Calculated properties

Compound, Case, Theory, Remark, Dissociation energy at 0 K [eV]
"anion dissociation (BiF5⁻ → BiF4 + F⁻, gas phase)", -, ωB97M-V//ωB97X-D3(BJ), "not checked against measurements; unsure, as CCSD(T) disagrees", 3.89
reaction OsOCl2⁺(g) → OsOCl(g) + Cl⁺(g), -, ωB97M-V//ωB97X-D3(BJ), "not checked against measurements; includes a large, rough spin-orbit shift", 7.44
Si⁺ production from gas-phase SiCl⁺ by loss of atomic chlorine, -, ωB97M-V//ωB97X-D3(BJ), not checked against measurements, 5.24
ZrFCl⁻(g) → ZrF⁻(g) + Cl(g), -, ωB97M-V//ωB97X-D3(BJ), not checked against measurements; a ground state's spin is unsure, 5.68
the gas-phase dissociation Rh(PF3)2⁺ → Rh(PF3) + PF3⁺, -, ωB97M-V//ωB97X-D3(BJ), not checked against measurements, 5.19
gas-phase dissociation Mo(NtBu)2Br2⁻ → Mo(NtBu)Br2⁻ + NtBu, -, ωB97M-V//ωB97X-D3(BJ), not checked against measurements; the double hybrid and the other functionals disagree; a ground state's spin is unsure, 4.43
gas-phase dissociation SnH2(PMe3)⁻ (in loosely held pieces) → SnH2⁻ + PMe3, -, ωB97M-V//ωB97X-D3(BJ), not checked against measurements, 0.28
AsH⁻ + OH dissociation channel of gas-phase AsH(OH)⁻, -, ωB97M-V//ωB97X-D3(BJ), not checked against measurements, 3.15
unimolecular decomposition TaS⁻ → Ta⁻ + S in vacuum, -, ωB97M-V//ωB97X-D3(BJ), "not checked against measurements; includes a large, rough spin-orbit shift; spin-contaminated; an atom's spin-orbit lowering may be too small", 6.61
reaction GeO(OH)⁺(g) → Ge(OH)(g) + O⁺(g), -, ωB97M-V//ωB97X-D3(BJ), not checked against measurements, 8.41
gas-phase dissociation Ni(EtCp)H⁻ → Ni(EtCp)⁻ + H, -, ωB97M-V//ωB97X-D3(BJ), not checked against measurements; the double hybrid and the other functionals disagree; a ground state's spin is unsure, 3.49
gas-phase dissociation AlMe(OH2)⁺ → Al(OH2) + CH3⁺, -, ωB97M-V//ωB97X-D3(BJ), not checked against measurements; a structure keeps a stray imaginary mode, 6.24
gas-phase dissociation MoO2Cl(OtBu)⁺ → MoOCl(OtBu) + O⁺, -, ωB97M-V//ωB97X-D3(BJ), not checked against measurements, 9.81
gas-phase dissociation TaCl2(OEt)⁺ → TaCl2 + OEt⁺ (rearranged), -, ωB97M-V//ωB97X-D3(BJ), not checked against measurements; a ground state's spin is unsure, 4.54
unimolecular decomposition of the free Si(CF3)Cl3 cation to Cl + Si(CF3)Cl2⁺, -, ωB97M-V//ωB97X-D3(BJ), not checked against measurements, 2.09
reaction ZrClI⁺(g) → ZrCl(g) + I⁺(g), -, ωB97M-V//ωB97X-D3(BJ), "not checked against measurements; includes a large, rough spin-orbit shift; a ground state's spin is unsure", 7.01
gas-phase dissociation W(CO)4(CNMe)⁺ → W(CO)4⁺ + CNMe, CNMe: methyl isocyanide, ωB97M-V//ωB97X-D3(BJ), not checked against measurements; far from the other functionals, 2.85
bond cleavage in isolated SiCl(OH)⁻ giving SiCl + OH⁻, -, ωB97M-V//ωB97X-D3(BJ), not checked against measurements, 3.99
unimolecular decomposition PbH⁻ → Pb⁻ + H in vacuum, -, ωB97M-V//ωB97X-D3(BJ), not checked against measurements, 2.34
gas-phase dissociation AlCpH2⁻ (rearranged) → AlCpH + H⁻, -, ωB97M-V//ωB97X-D3(BJ), not checked against measurements; the ion is at best metastable, 2.63
gas-phase dissociation GaMe(OSiH3)⁺ → Ga(OSiH3) + CH3⁺, -, ωB97M-V//ωB97X-D3(BJ), not checked against measurements, 3.85
RhH(PF3)2⁻(g) → Rh(PF3)2⁻(g) + H(g), -, ωB97M-V//ωB97X-D3(BJ), not checked against measurements, 2.06
gas-phase dissociation Si(OMe)2⁺ → Si(OMe)⁺ + OCH3, -, ωB97M-V//ωB97X-D3(BJ), not checked against measurements, 2.23
dissociation of MoH⁺ in vacuum into a neutral molybdenum atom and a singly charged hydrogen cation, -, ωB97M-V//ωB97X-D3(BJ), not checked against measurements, 8.33